At the DFT (r2SCAN) level, Ag2 Hg1 Pb1 S2 Te2 (#5) (-1% axial strain in the [010] direction) shows a lattice constant a of 13.87 Å, a lattice constant b of 6.091 Å, a lattice constant c of 6.241 Å, a density of 6.600 g/cm³, a mean distance to the nearest neighbour of 2.605 Å and a shortest distance from Pb to its first shell of neighbours of 2.586 Å. At the MACE-MPA-0 (machine-learned potential) level, Ag2 O4 Pb1 Si1 (#82) (remark: without LO-TO splitting) shows a highest zone-center phonon frequency of 777 cm-1. At the vdW-DF-cx level, Bi2 O5 S1 (#1) shows a volume of 14 Å³/atom. At the DFT-PBEsol level, Al3 Mo1 Ru4 (#65) shows a density of states within about 0.4 eV of the Fermi level of 0.400 states/eV per atom. According to PET-OMat-S (machine-learned potential), Cu1 Fe4 Sc5 (#123) has a formation energy of -0.1 eV/atom. At the DFT-PBEsol level, As5 Bi2 Ga6 In1 (#44) (+1.5% equibiaxial strain in (001)) shows a density of states within about 0.4 eV of the Fermi level of 0.096 states/eV per atom, an energy relative to the unstrained cell of 2.598 meV/atom and a mean in-plane stress, positive in tension of 1.135 GPa. According to DFT-PBEsol, Co1 In1 Sc3 (#194) has a volume of 20 Å³/atom. According to DFT-PBEsol, Co2Cu3Au3 (P2/m) has a formation energy of 0.1 eV/atom.